BaCdS2 [Pnma]; HSE06; calculated energy gap: 2.65 eV
Al₅Fe₆ [C2/m, #12]; r2SCAN; mean Fe Bader volume: 16.2 Å3; mean Al Bader volume: 9.3 Å3
C26H20O4 [P-1]; r2SCAN+rVV10; mean C Bader volume: 10.8 Å3; mean H Bader volume: 6.5 Å3; mean O Bader volume: 13.4 Å3
Al₂CuIr₂CoV₂ [P4̄m2, #115]; r2SCAN; intraband plasma frequency: 2.00 eV; RMS Fermi velocity: 2.62 ×10⁵ m/s; bulk resistivity × electron mean free path: 37.9 ×10⁻¹⁶ Ω m²; lowest plasma frequency ωp: 1.84 eV; plasma frequency along the direction where it is highest: 2.07 eV; figure of merit ρλ along the optimal transport axis: 34.9 ×10⁻¹⁶ Ω m²